Computed values

We ran PBE0-D4//rev-vdW-DF2 on solid Fe(C5Me5)(C11H11) (C11H11 has SMILES Cc1ccc(C)[c-]2cccc12) (crystalline molecular solid, P21/c symmetry, primitive-cell Z = 4) (remark: the same calculation in rev-vdW-DF2 missed its lab check on differences between like compounds) and found that its vibrationless sublimation energy Δ_subE at 0 K is 103.2 kJ/mol, its sublimation enthalpy at 298 K from the static energy with a −2RT correction is 98.2 kJ/mol and its D4 term of the sublimation energy excluding zero-point and thermal effects is 120.5 kJ/mol.